Calculated properties

Within r²SCAN+rVV10, Ta(110) on top of orthorhombic perovskite-structured LaScO3(010) (remark: this method failed a lab check: a work of adhesion's change between two substrates) is found to have a W_sep of 1.63 J/m2, a work of adhesion (capped at twice the metal surface energy) of 1.63 J/m2 and a θc of 115 °. Within r²SCAN+rVV10, cubic Cu3VS4(110) deposited on cubic CdSe(110) is found to have a W_sep of 0.51 J/m2 and a potential step due to the interface dipole of 1.31 eV. I41md NbAs(001) on Fm-3m Pt(111) was studied in r²SCAN+rVV10 (remark: the work of separation and contact potential missed their lab checks), where its W_sep equals 3.52 J/m2 and its contact potential difference Φ(NbAs) − Φ(Pt) equals -1.37 eV. trigonal BiPO4(10-10) deposited on tetragonal CuAlS2(101) was studied in r²SCAN+rVV10, where its W_sep equals 0.94 J/m2 and its potential step due to the interface dipole equals -1.14 eV. Within r²SCAN+rVV10, Pd(001) on top of lithium niobate-structured LiTaO3(11−20) (remark: this method failed a lab check: a work of adhesion's change between two substrates) is found to have a W_sep of 1.01 J/m2, a work of adhesion (capped at twice the metal surface energy) of 1.01 J/m2 and a θc of 121 °. tetragonal NbP(001) deposited on bcc Nb(100) was studied in r²SCAN+rVV10 (remark: the work of separation and contact potential missed their lab checks), where its W_sep equals 4.80 J/m2 and its contact potential difference Φ(NbP) − Φ(Nb) equals 0.97 eV. Nb(110) on top of orthorhombic perovskite-structured LaScO3(010) was studied in r²SCAN+rVV10 (remark: this method failed a lab check: a work of adhesion's change between two substrates), where its W_sep equals 1.56 J/m2, its work of adhesion (capped at twice the metal surface energy) equals 1.56 J/m2 and its θc equals 111 °. Au(001) on top of TiO2(110) (rutile type) was studied in r²SCAN+rVV10 (remark: this method failed a lab check: a work of adhesion's change between two substrates), where its W_sep equals 0.61 J/m2, its work of adhesion (capped at twice the metal surface energy) equals 0.61 J/m2 and its θc equals 124 °. In the lab, Au on TiO2 shows a work of adhesion of 0.71 J/m² ((110) face, solid metal particles, ultrahigh vacuum, HRSEM particle shape). Within r²SCAN+rVV10, rhombohedral CaPdF6(01-12) deposited on trigonal GeO2(10-10) is found to have a W_sep of 0.30 J/m2, a smallest cross-interface atomic separation of 1.88 Å and a potential step due to the interface dipole of 0.08 eV. Within r²SCAN+rVV10, tetragonal AlGaAs2(001) [zincblende (100)] deposited on orthorhombic InGaN2(100) [wurtzite (11-20)] is found to have a W_sep of 2.15 J/m2. Within r²SCAN+rVV10, TiN(001) on top of ζ-Fe2N-structured Mo2C(101) is found to have a W_sep of 2.86 J/m2, a work of adhesion (capped at twice the metal surface energy) of 2.86 J/m2 and a θc of 42 °. Within r²SCAN+rVV10, F-43m BeS(110) on Ia-3d Y3Al5O12(110) is found to have a W_sep of 1.48 J/m2 and a potential step due to the interface dipole of 2.15 eV. Imma Zn2SnO4(001) [spinel (100)] on P42/mnm MgF2(110) was studied in r²SCAN+rVV10, where its W_sep equals 0.64 J/m2 and its potential step due to the interface dipole equals -1.10 eV. Within r²SCAN+rVV10, cubic MgRh2O4(100) deposited on kesterite Cu2ZnGeTe4(001) is found to have a W_sep of 1.37 J/m2. orthorhombic Y3Ge4(001) deposited on cubic Cu3NbS4(110) was studied in r²SCAN+rVV10 (remark: this method failed a lab check: work of separation), where its W_sep equals 1.35 J/m2. Within r²SCAN+rVV10, cubic LaRu2(100) deposited on monoclinic Ni3Sn4(100) is found to have a W_sep of 2.93 J/m2 and a contact potential difference Φ(LaRu2) − Φ(Ni3Sn4) of -0.72 eV. cubic AlAs(110) deposited on trigonal BiPO4(10-10) was studied in r²SCAN+rVV10, where its W_sep equals 0.94 J/m2 and its potential step due to the interface dipole equals -0.36 eV. Within r²SCAN+rVV10, monoclinic B4C(010) deposited on hexagonal BaAgSb(10-12) is found to have a W_sep of 1.54 J/m2 and a potential step due to the interface dipole of 1.34 eV. Within r²SCAN+rVV10, F-43m BAs(110) on P-43m Cu3TaSe4(110) is found to have a W_sep of 0.63 J/m2 and a potential step due to the interface dipole of -1.36 eV.